When an O atom (bonded to 2 In and 2 Ga; 3.20 Å from the defect) at interstitial H (charge -1; as H on metal; nearest metals In at 1.8 Å, In at 2.8 Å, Zn at 3.1 Å, Ga at 3.1 Å and Zn at 3.3 Å) in amorphous InGaZnO4 (cooled at 270 K/ps) is calculated with LAK on r²SCAN geometries (remark: such values missed their lab check; a learned potential made the glass; usually not the lowest form at this charge), the ¹⁷O NMR quadrupolar coupling parameter C_Q is 3.00 MHz. When an O atom (bonded to 2 In and 1 Ga; 3.69 Å from the defect) at interstitial H (charge +1; as a hydroxyl; nearest metals Ga at 2.5 Å, In at 2.6 Å, Zn at 2.7 Å, Ga at 2.9 Å and Ga at 3.3 Å) in a-InGaZnO (In:Ga:Zn = 1:3:2) is calculated with LAK on r²SCAN geometries (remark: such values missed their lab check; a learned potential made the glass), the ¹⁷O NMR quadrupolar coupling parameter C_Q is 4.19 MHz.